formula & space group & case & functional & remark & A$_{iso}$(¹⁷⁷Hf) [MHz] & b(¹⁷⁷Hf) in A∥ = a + 2b [MHz] \\
\hline
monoclinic HfO$_{2}$ & P2$_{1}$/c & $\mathrm{Li_{Hf}}$, charge -2, spin 1/2, about C1 symmetry, nucleus: Hf with 7 O at 2.04 to 2.22 Å, 2.21 Å from the atom with the most spin & DD-PBE0 on HSE06 geometries & this charge is never the stable one; the isotropic part lacks core polarization & -17.3 & -0.73 \\
ordered Hf$_{0.5}$Zr$_{0.5}$O$_{2}$ & Pc & nearest-neighbor $\mathrm{Va_{O}}$–$\mathrm{C_{O}}$ pair, polar orthorhombic phase, Hf and Zr in alternate (001) planes, charge -1, spin 1/2, on the O site with 1 Hf and 2 Zr at a mean 2.11 Å and the O site with 2 Hf and 2 Zr at a mean 2.19 Å, about C1 symmetry, nucleus: Hf with 5 O at 2.08 to 2.21 Å and 1 C at 2.12 Å, 3.93 Å from the atom with the most spin & DD-PBE0 on HSE06 geometries & this charge is never the stable one; the isotropic part lacks core polarization & 25.2 & 5.67 \\
HfSiO$_{4}$ & I4$_{1}$/amd & $\mathrm{Va_{Hf}}$, charge -3, spin 1/2, about Cs symmetry, nucleus: Hf with 8 O at 1.96 to 2.36 Å, 2.35 Å from the atom with the most spin & HSE06 & this charge is never the stable one; the isotropic part lacks core polarization & -12.6 & -0.51 \\